DFT results

r²SCAN gives V<sub>6</sub>CrSn in Pm-3 a n(Sn 5p) per atom summed over filled states of 3.2 and a DOS-weighted average of E − E<sub>F</sub> over occupied Sn 5p states of -3.69 eV.
r²SCAN predicts that Ba<sub>5</sub>Ga<sub>5</sub>Bi in P-6m2 has a n(Ba 5p) per atom summed over filled states of 5.9, a DOS-weighted average of E − E<sub>F</sub> over occupied Ba 5p states of -14.58 eV, a n(Ga 4s) per atom summed over filled states of 1.3, a DOS-weighted average of E − E<sub>F</sub> over occupied Ga 4s states of -6.09 eV, a n(Ga 4p) per atom summed over filled states of 2.6 and a n(Bi 6s) per atom summed over filled states of 1.8.
r²SCAN+rVV10 gives Na<sub>3</sub>CaIn<sub>3</sub>Cl<sub>8</sub> in R-3m a n(In 5s) per atom summed over filled states of 1.9, a DOS-weighted average of E − E<sub>VBM</sub> over occupied In 5s states of -2.00 eV, a n(In 5p) per atom summed over filled states of 0.8, a n(Cl 3p) per atom summed over filled states of 5.6 and a DOS-weighted average of E − E<sub>VBM</sub> over occupied Cl 3p states of -2.45 eV.
r²SCAN+rVV10 predicts that CuPtSe4 in C2/m has a n(Cu 3d) per atom summed over filled states of 9.5, a DOS-weighted average of E − E<sub>F</sub> over occupied Cu 3d states of -3.29 eV, a n(Pt 5d) per atom summed over filled states of 8.4, a DOS-weighted average of E − E<sub>F</sub> over occupied Pt 5d states of -4.22 eV, a n(Se 4p) per atom summed over filled states of 4.3 and a DOS-weighted average of E − E<sub>F</sub> over occupied Se 4p states of -3.69 eV.